Calculations on interstitial oxygen near the interface between amorphous Al₂O₃ and the underlying amorphous InGa₃Zn₂O₈ (0.2 Å into the amorphous InGa3Zn2O8 from interface 1, bonded to 1 O at charge +2, bonded to 2 Ga + 2 Zn at charge -2) with DFT-HSE06 (remark: one site in one model; a metastable level; its depth differs with its charge; this method missed its lab check) yield a Fermi level above the amorphous InGa₃Zn₂O₈ VBM at which charge states -1 and -2 have equal formation energy of 1.72 eV, a trap depth below the conduction band of amorphous InGa₃Zn₂O₈, -1/-2 transition of 1.15 eV, a Fermi level above the amorphous Al₂O₃ VBM at which charge states -1 and -2 have equal formation energy of 1.46 eV and a trap depth below the conduction band of amorphous Al₂O₃, -1/-2 transition of 3.98 eV.